Computed values

Br/Al(110) at a coverage of 2.2 atoms/nm², recoil ejection of AlBr from the surface, center-of-mass impulse on AlBr along the outward normal, with its Al atom 2.31 Å below the highest atom and 7 Al-Al bonds to the substrate, cell area 0.90 nm², T = 0 K / r2SCAN (remark: this method missed its lab check on differences between elements' cohesive energies) / unrelaxed binding energy of AlBr (cost of removal as a neutral unit, all atoms fixed) 2.44 eV